Calculated properties

Formula & Space group & Case & experimental value & Method & Remark & Result \\
\hline
CsCl-type LiPb(110) surface & - & film 9.9 angstroms in thickness & - & DFT-PBEsol & - & average DOS within approximately ±0.2 eV of the Fermi level 0.495 states/eV per atom \\
LaY(11-20) surface & P-6m2, no. 187 & film 7.1 angstroms in thickness & - & DFT (LDA) & - & average DOS within approximately ±0.2 eV of the Fermi level 1.559 states/eV per atom \\
Li & - & (110) thin film, about 10 Å thick, with sodium in place of the outermost lithium & - & DFT-PBE & - & average DOS within approximately ±0.2 eV of the Fermi level 0.487 states/eV per atom \\
CsCl-type FeRh & - & - & ordered moment 3.1 μB (ordered, for Fe, ferromagnetic phase, approximate) & DFT-PBEsol & - & average DOS within approximately ±0.2 eV of the Fermi level 1.022 states/eV per atom; Fermi velocity averaged over the Fermi surface 3.066 10⁵ m/s; spin polarization near the Fermi level -74.82 %; maximum spin magnetic moment on a single atom 3.117 μB \\
ThCoSi3(100) surface & I4mm, no. 107 & film 10.3 angstroms in thickness & - & r2SCAN+rVV10 & - & average DOS within approximately ±0.2 eV of the Fermi level 0.376 states/eV per atom \\
L12 Ag3Au(111) surface & Pm-3m, no. 221 & film 4.8 angstroms in thickness & - & PW91 & doubtful & average DOS within approximately ±0.2 eV of the Fermi level 0.262 states/eV per atom \\
AgNiAl(110) surface & I4mm, no. 107 & film 4.2 angstroms in thickness & - & DFT-PBE & - & average DOS within approximately ±0.2 eV of the Fermi level 0.583 states/eV per atom \\
LaHg2(11-20) surface & P6/mmm, no. 191 & film 7.5 angstroms in thickness & - & DFT (LDA) & - & average DOS within approximately ±0.2 eV of the Fermi level 0.834 states/eV per atom \\
ZrMoTe8(100) surface & P422, no. 89 & film 6.6 angstroms in thickness & - & revPBE & - & average DOS within approximately ±0.2 eV of the Fermi level 0.625 states/eV per atom \\
BaZrTe6 & Amm2, no. 38 & - & - & DFT-r2SCAN & - & average DOS within approximately ±0.2 eV of the Fermi level 0.350 states/eV per atom \\
hcp Cu & - & - & - & revPBE & - & average DOS within approximately ±0.2 eV of the Fermi level 0.324 states/eV per atom; Fermi velocity averaged over the Fermi surface 9.950 10⁵ m/s \\
HfVSi(100) surface & P4/nmm, no. 129 & film 9.1 angstroms in thickness & - & DFT (LDA) & - & average DOS within approximately ±0.2 eV of the Fermi level 0.877 states/eV per atom \\
B20 NiSi(001) surface & - & film 11.2 angstroms in thickness & - & DFT-PBE & - & average DOS within approximately ±0.2 eV of the Fermi level 0.343 states/eV per atom \\
ordered Ti0.5Zr0.5(100) surface & Pmmn, no. 59 & film 6.1 angstroms in thickness & - & DFT-PBEsol & - & average DOS within approximately ±0.2 eV of the Fermi level 1.512 states/eV per atom \\
RuIrSi2 & - & (110) film, about 15 Å thick, with Co for the outermost Ru & - & DFT-PBEsol & - & average DOS within approximately ±0.2 eV of the Fermi level 0.498 states/eV per atom \\
CoSBr & Pmmn, no. 59 & two-dimensional crystal, 2 ML & - & rVV10 & - & average DOS within approximately ±0.2 eV of the Fermi level 0.295 states/eV per atom \\